Calculations on the aqueous cleavage of the Si-O bond of Si(OH)2-O in the ring Si(OH)2O(Si(OH)2O) (a cluster model of strained SiO2) by HF with H3O⁺ (1 M pre-complexed etchant, +3 explicit H2O, associative route, alternative to the lowest route found) with ωB97M-V/SMD//B3LYP-D4 (remark: this method missed its lab check) yield a Gibbs energy of activation at 25 °C taken as the largest increase from the reactants or any preceding minimum of 34.3 kJ/mol.
Calculations on Si–F bond rupture in liquid water by H2O attack on SiH(SiH$_3$)$_2$–F (a model cluster for halogen-etched Si) (microsolvated by 3 additional waters, in pure water, associative channel) with LC-ωPBE-D3(BJ)/SMD//B3LYP-D4 (remark: this method missed its lab check) yield a Gibbs energy of activation at 25 °C taken as the largest increase from the reactants or any preceding minimum of 65.4 kJ/mol and a per-bond log10 TST rate (rate in s⁻¹) in water alone at T = 25 °C of 1.3.
With r²SCAN-D4/SMD//B3LYP-D4, we obtain for the aqueous cleavage of the Si-N bond of Si(NH2)(OH)2-N(SiH3)2 (a cluster model of silicon nitride) by HF with H3O⁺ (3 further explicit waters, etchant at 1 mol/L, its parts already together, associative path) (remark: this method missed its lab check; probably overstates the barrier, as another protonated group would leave first; ωB97M-V's Si-N barriers are far below those from measured etch rates) a Gibbs energy of activation at 25 °C taken as the largest increase from the reactants or any preceding minimum of 23.3 kJ/mol and a log10 of the per-bond transition state theory rate in s⁻¹ at 25 °C with 1 M preformed etchant complex of 8.7.
With LC-ωPBE-D3(BJ)/SMD//B3LYP-D4, we obtain for the aqueous cleavage of the Si-Si bond of Si(OH)3-SiH3 (a cluster model of silicon) by HF with H3O⁺ (3 further explicit waters, etchant at 1 mol/L, its parts already together, an alternative to the lowest path found, associative path) (remark: this method missed its lab check) a Gibbs energy of activation at 25 °C taken as the largest increase from the reactants or any preceding minimum of 123.8 kJ/mol.
With ωB97M-V/C-PCM//B3LYP-D4, we obtain for the aqueous SiH(NH$_2$)$_2$-NHSiH$_3$ + H2O reaction (Si–N cleavage, cluster model of hydrogen-rich nitride or polysilazane) (microsolvated by 3 additional waters, in pure water, associative channel) (remark: this method missed its lab check; ωB97M-V's Si-N barriers are far below those from measured etch rates) a Gibbs energy of activation at 25 °C taken as the largest increase from the reactants or any preceding minimum of 78.2 kJ/mol and a per-bond log10 TST rate (rate in s⁻¹) in water alone at T = 25 °C of -0.9.
With PBE0-D3(BJ)/SMD//B3LYP-D4, we obtain for Si-N bond breaking in silicon nitride (modeled by the cluster Si(OH)$_3$-NHSiH$_3$) by H2O with assistance from F⁻ in aqueous solution (1 M etchant, +3 explicit H2O, direct reaction, no adduct formed) (remark: this method missed its lab check; ωB97M-V's Si-N barriers are far below those from measured etch rates) a Gibbs energy of activation at 25 °C taken as the largest increase from the reactants or any preceding minimum of 75.6 kJ/mol and a log10 of the pseudo-first-order Eyring rate constant per bond in s⁻¹ at 25 °C and 1 mol/L etchant of -0.5.
With ωB97M-V/SMD//B3LYP-D4, we obtain for the aqueous cleavage of the Si-O bond of Si(OSiH3)(CH3)2-OSiH3 (a cluster model of a low-k organosilicate) by HF with H3O⁺ (3 further explicit waters, etchant at 1 mol/L, its parts already together, direct path with no adduct) (remark: this method missed its lab check) a Gibbs energy of activation at 25 °C taken as the largest increase from the reactants or any preceding minimum of 77.9 kJ/mol and a log10 of the per-bond transition state theory rate in s⁻¹ at 25 °C with 1 M preformed etchant complex of -0.9.
Calculations on the aqueous cleavage of the Si-C bond of SiF-CH2 at a corner of the cage Si4(CH2)6, whose other corners bear H (a cluster model of SiC) by HF2⁻ (3 additional explicit water molecules, 1 M etchant, associative mechanism) with ωB97M-V/SMD//B3LYP-D4 (remark: this method missed its lab check) yield a Gibbs energy of activation at 25 °C taken as the largest increase from the reactants or any preceding minimum of 159.0 kJ/mol, a log10 of the pseudo-first-order Eyring rate constant per bond in s⁻¹ at 25 °C and 1 mol/L etchant of -15.1 and an Eyring log(k$_2$/M⁻¹ s⁻¹) per bond at 25 °C and infinite dilution of -15.1.
With ωB97M-V/C-PCM//B3LYP-D4, we obtain for the reaction in which H$_2$O$_2$ in water oxidizes the germanium–silicon bond of the SiGe model cluster Ge(SiH$_3$)$_2$(OH)-SiH$_3$ (3 more waters included explicitly, 1 mol dm⁻³ etchant, oxidation proceeds stepwise) (remark: this method missed its lab check; ωB97M-V's barriers for Ge and SiGe are far above those from measured etch rates) a Gibbs energy of activation at 25 °C taken as the largest increase from the reactants or any preceding minimum of 104.8 kJ/mol and a log10 of the pseudo-first-order Eyring rate constant per bond in s⁻¹ at 25 °C and 1 mol/L etchant of -5.6.
With PBE0-D3(BJ)/SMD//B3LYP-D4, we obtain for the cleavage of the Si–N bond of the silicon nitride cluster model Si(NH$_2$)$_2$F-NH$_2$ by H$_3$PO$_4$ in aqueous solution (3 additional explicit water molecules, 1 M etchant, associative mechanism) (remark: this method missed its lab check; ωB97M-V's Si-N barriers are far below those from measured etch rates) a Gibbs energy of activation at 25 °C taken as the largest increase from the reactants or any preceding minimum of 45.8 kJ/mol and a log10 of the pseudo-first-order Eyring rate constant per bond in s⁻¹ at 25 °C and 1 mol/L etchant of 4.8.
Calculations on the aqueous cleavage of the Zr-O bond of Zr(OH)3-OSi(OH)3 (a cluster model of a silicate of Zr) by HF (3 further explicit waters, etchant at 1 mol/L, a path on which the metal first binds the new group) with PBE0-D3(BJ)/SMD//B3LYP-D4 (remark: this method missed its lab check; the metal has fewer neighbors than in many solids, so may react far more easily than its film; the metal may hold too few waters; ωB97M-V's barriers on metals are below measured ones; forms with a further bridge, which can be much lower, were left out) yield a Gibbs energy of activation at 25 °C taken as the largest increase from the reactants or any preceding minimum of 48.7 kJ/mol and a log10 of the pseudo-first-order Eyring rate constant per bond in s⁻¹ at 25 °C and 1 mol/L etchant of 4.3.
With ωB97M-V/SMD//B3LYP-D4, we obtain for the cleavage of the Sc–O bond by H$_2$O$_2$ (O–O bond retained) in water for the Sc(OH)$_2$(H$_2$O)-OSc(OH)$_2$(H$_2$O) cluster model of Sc$_2$O$_3$ (pathway other than the lowest located, new ligand first coordinates at the metal center, 3 additional waters treated explicitly, 1 molar etchant) (remark: this method missed its lab check; the metal has fewer neighbors than in many solids, so may react far more easily than its film; the metal may hold too few waters; ωB97M-V's barriers on metals are below measured ones; forms with a further bridge, which can be much lower, were left out) a Gibbs energy of activation at 25 °C taken as the largest increase from the reactants or any preceding minimum of 64.3 kJ/mol.